First-principles data

spinel CdFe2O4
functional: r²SCAN+U
volume: 11.9 Å³ per atom